Simulation summary

HSE06 hybrid DFT predicts that lutetium pyrogermanate (Lu2Ge2O7) (C2/m) has a calculated least direct gap of 5.75 eV.
HSE06 hybrid DFT gives Ga2GeTe4 (I4) a calculated least direct gap of 1.05 eV and a calculated band gap with spin-orbit coupling of 0.81 eV.
r2SCAN meta-GGA predicts that BaZn(BO3)F (P-6) has a static dielectric constant of 9.8.
r2SCAN meta-GGA gives the (01-15) surface plane of sodium tantalate (NaTaO3) (R3c) a surface energy of 1.28 J/m2.